Crystal; Symmetry; System; Method; Unrelaxed E_sep (opening δ = 0.25 Å) [J/m²]; Unrelaxed E_sep (opening δ = 0.45 Å) [J/m²]; Unrelaxed E_sep (opening δ = 0.65 Å) [J/m²]; Unrelaxed E_sep (opening δ = 0.9 Å) [J/m²]; Unrelaxed E_sep (opening δ = 1.4 Å) [J/m²]; Unrelaxed E_sep (opening δ = 2.2 Å) [J/m²]
hexagonal aluminum nitride (AlN); P6₃mc; (101̄0) cleavage through a layer of substitutional Si on N sites, WZ phase, Si coverage of the plane 1.62 nm⁻² = 1 per 4 primitive surface cells, cell charge q = 0, interlayer distance at the cut 1.79 Å, both surfaces Al–N terminated; r²SCAN; 0.519; 1.278; 2.059; 2.915; 4.067; 4.823